Calculated properties

When Sn3S4Se2 in Cm is calculated with PBE+D3(BJ) (remark: doubtful), the mean electron effective mass is 0.33 m_e. We ran PBEsol on the (11-20) facet of WMoN2 in P3m1 (7.3 Å thick film) and found that its density of states within about 0.2 eV of the Fermi level is 0.461 states/eV per atom. We ran rVV10 on a 2D form of 1T-hafnium(IV) sulfide (3-layer) and found that its hole mass (harmonic mean over directions) is 0.314 m_e. We ran PBEsol on a neutral Co vacancy (next to 1 Hf, 4 Sb and 3 Ti) in HfTiCo2Sb2 in R3m (24-atom cell, from the pure elements) and found that its formation energy is 2.36 eV. We ran r2SCAN on the (11-20) surface of HfMoN2 in P-6m2 (5.9 Å film) and found that its work function is 4.02 eV. We ran LDA on a neutral N vacancy in TaNbN2 in P-6m2 (36-atom cell) and found that its density of states within about 0.4 eV of the Fermi level is 0.201 states/eV per atom. When Ga substituting for Si in Zn2SiO4 in I-42d (1 in 4) is calculated with LDA, the substitution energy is 5.43 eV. We ran LDA on a neutral Si vacancy (site 2 of 5) in SnSi5C4Ge2 in P1 (24-atom cell) and found that its density of states within about 0.4 eV of the Fermi level is 0.151 states/eV per atom.